Computed values

| Crystal | Case | Functional | Remark | CQ(⁹³Nb) [MHz] |
|---|---|---|---|---|
| baddeleyite-type HfO2 | In–Nb defect pair (In_Hf–Nb_Hf), charge +1, spin 1/2, about C1 symmetry, nucleus: Nb with 7 O at 1.88 to 2.26 Å, part of the defect, 3.75 Å from the atom with the most spin | DD-PBE0 on HSE06 geometries | not checked against measurements | -53.6 |